Calculations on high-Σ asymmetric grain boundary in fcc Cu (Σ75, 52.2°, planes (3 $\bar{4}$ 0)/(2 $\bar{1}$1 10)) with interstitial N (site ranked 47 of 90 from the most stable by a learned potential, 1.04 solute atoms per nm²) with r²SCAN (remark: may depend on the cell's size) yield a shortest N-Cu distance of 1.97 Å, a Bader charge of the N solute of -1.17 e and a Voronoi volume of the N solute of 8.7 Å³.